DFT results

SiF3-OH + H2O (H3PO4-assisted) in water, Si-O bond cleavage, 3 additional explicit water molecules, 1 M etchant, associative mechanism; ωB97M-V/SMD//B3LYP-D4 (remark: this method missed its lab check); E_elec(RC) rel. to isolated reactants -41.2 kJ mol⁻¹; ΔE_elec of TS1 (Si-O formation) vs. separated reactants -26.1 kJ mol⁻¹; first-intermediate (adduct) electronic energy relative to the free reactants -47.9 kJ mol⁻¹; ΔE_elec of transition state TS2 (2-fold H transfer) vs. separated reactants -37.8 kJ mol⁻¹; ΔE_elec of INT2 (adduct) vs. separated reactants -59.6 kJ mol⁻¹; IM3 adduct electronic energy (vs. free reactants) -48.7 kJ mol⁻¹
elementary step Rh(hfac)* + O* → Rh* + CF3C(O)2CHC(CF3)O* on the Rh(100) surface, hfac: hexafluoroacetylacetonate; RPBE//rev-vdW-DF2 (remark: this method puts whole depositions too far uphill; a bond is so stretched that an adsorbate may be little more than its pieces); reaction energy E_rxn, non-interacting separate adsorbates 0.52 eV
the gas-phase ion-pair formation e⁻ + SbCl2(NEt2) → SbCl(NEt2)⁺ + Cl⁻ + e⁻; PBE0-D3(BJ)//ωB97X-D3(BJ) (remark: not checked against measurements); thermochemical reaction threshold ΔE(0 K) 6.58 eV
volume diffusion of sulfur in molybdenum; DFT (PBEsol) (remark: the same calculation in r2SCAN missed its lab check); migration barrier of the S interstitial or interstitialcy 0.27 eV
gaseous Ni(C14H14) (C14H14 has SMILES C(=CCc1cc[cH-]c1)Cc1cc[cH-]c1), from the crystal structure (P21/c, Z = 8, primitive cell); rev-vdW-DF2; total dipole moment μ_tot 0.33 D; mean r(Ni–C) 2.167 Å
non-crystalline In-Zn oxide of metal composition In:Zn = 1:1, In atom (bonded to 6 O; to 7 O without the defect; 2.45 Å from the defect) at an O vacancy (charge +2; the missing O was bonded to 2 In and 2 Zn; nearest metals Zn at 2.4 Å, In at 2.5 Å, Zn at 2.7 Å, In at 2.8 Å and Zn at 2.9 Å); r2SCAN meta-GGA (remark: such values missed their lab check, which had only other elements; a learned potential made the glass); QCC C_Q for In-115 -168 MHz; quadrupole asymmetry parameter η 0.30
rutile germanium dioxide, substitutional Os impurity at the Ge site, charge +1, spin 3/2, about D2h symmetry; DD-PBE0 on HSE06 geometries (remark: the ground state is unsure); total spin-up minus spin-down population of the Ge atoms 0.06 electrons; total spin-up minus spin-down population of the O atoms 0.88 electrons; total spin-up minus spin-down population of the Os atoms 2.06 electrons
interstitial O at the interface between SiO2 and Si0.75Ge0.25(110) strained to the Si lattice, d = 1.8 Å from interface 1 into Si0.75Ge0.25, q = 0: 2 Si neighbours, q = -2: 2 Si neighbours; HISS (remark: one site in one model; shallow levels aren't counted); stable charge state q for EF anywhere in the Si0.75Ge0.25 band gap 0.00 e
gaseous Sn(dmae)2, name: bis(2-dimethylaminoethoxo)tin; r²SCAN-D4//ωB97X-D3(BJ) (remark: not checked against measurements; the ion is at best metastable); EA_ad (rearranged anion structure) -0.22 eV; VDE of the rearranged anion 1.36 eV
purple plague (AuAl2) [Fm-3m, cubic], Ar bound to the Au vacancy, argon with 8 Al in its first coordination shell; r2SCAN meta-GGA (remark: rough, from a coarse k-mesh); defect relaxation volume 19.2 Å^3
bond scission of adsorbed Ir(CH2CHCH2)(CO)3 that gives Ir(CH2CHCH)(CO)3* and H* on iridium (111); optB88-vdW//rev-vdW-DF2 (remark: the same calculation in rev-vdW-DF2 missed its lab check; a bond is so stretched that an adsorbate may be little more than its pieces; a ligand is bound by another atom than usual; the barrier may be far too high, as the path may not begin at the reactant's lowest pose; it probably has a faster way to split); barrier height from the adsorbed reactant to the transition state 0.77 eV
gaseous quintet RuH2(NH2)2(PF3)3; ωB97X-D3(BJ) (remark: a species has a lower, rearranged form; a species is a high-lying quintet, not what would really form); μ_tot 2.82 D